Simulation summary

Compound  Symmetry  System  Theory  Remark  Calculated smallest direct gap [eV]
Sn$_2$GeS$_2$Se$_4$  Cm, No. 8  -  HSE06@PBE  -  1.044
(001) ordered Ge$_{0.5}$Si$_{0.5}$O$_2$ surface  P2/c, No. 13  4.7 Å thick  DFT (r2SCAN)  doubtful  4.624
(110) B1 sodium hydride surface  -  3.4 Å thick  PBE0@PBE  -  4.881
Ge$_2$N$_2$O  Cmc2$_1$, No. 36  -  DFT-PBE  -  2.710